Calculated properties

| formula | space group | method | B_0 [GPa] |
|---|---|---|---|
| Cd4Zn2Se2TeS3 | P1 | PBEsol | 58 |
| tetragonal TiTa2Ru3 | P4/mmm | PET-OMAD-S (machine-learned potential) | 240 |
| Cd2HgSTe2 | P3m1 | PET-OMat-S (machine-learned potential) | 38 |
| orthorhombic Zr2TiN3 | Immm | PBEsol | 271 |
| orthorhombic Ti3Ag2NiGaAl2 | Amm2 | PBEsol | 132 |
| tetragonal Zr2WIn | P4/mmm | HSE06 | 132 |
| Ag2HgSiTe2Se2 | Pc | r2SCAN | 40 |
| rhombohedral HgCd5S4Te2 | R3 | HISS | 54 |